| Compound | Case | Method | Remark | Fermi level above the amorphous Y2O3 VBM at which charge states +1 and 0 have equal formation energy [eV] |
|---|---|---|---|---|
| an O vacancy near the interface of amorphous Y2O3 on amorphous SiO2 | 3.0 Å into the amorphous SiO2 from interface 1, at a site bonded to 2 Si | TASK | one site in one model; one charge is only metastable; the same calculation in HSE06 missed its lab check | -0.01 |